Calculated properties

LaOAt (P4/nmm), sheet, 1 layer by rev-vdW-DF2 => electron affinity 3.10 eV
KCuTe(11-20) (P-6m2), 19.7-Å-thick slab by LDA => electron affinity 3.01 eV
SnGeS2Se2 (Cm), two-dimensional structure, thickness of 4 layers by HSE06+D3 (remark: doubtful) => electron affinity 5.16 eV
Cd4ZnS4Te (I-4m2), (100) surface, 4.1 Å film by LDA => electron affinity 3.96 eV